First-principles data

Calculations on the Σ9 (11 11 -1)/(-1-11) [1-10] asymmetric tilt boundary in an fcc copper bicrystal with r2SCAN + Landauer transport (remark: this method missed its lab check) yield an area-specific resistance of 0.234 fΩ m², a ⟨R⟩ for electrons impinging from the (11 11 -1) grain of 23.0 %, a ⟨R⟩ for electrons impinging from the (-1-11) grain of 19.2 % and an areal Landauer conductance of 0.9020 ×10¹⁵ S/m². Calculations on the interface in the body-centred cubic Mo(110)/CsCl-type NiAl(110) stack (stacking from bottom to top, 15:9 coincidence cell, strain ≤ 1.3%, close-packed rows rotated by 23° from one crystal to the next) with LAK + Landauer transport (remark: the same calculation in r2SCAN missed its lab check on sharp joins of pure metals; an idealized interface) yield an area-specific resistance of 1.41 fΩ m², a 1 − T̄ for electrons incident from the lower Mo (T̄ = mean transmission probability) of 61.6 %, a mean interface reflection probability for electrons from the upper NiAl of 58.3 % and an areal Landauer conductance of 0.4259 ×10¹⁵ S/m².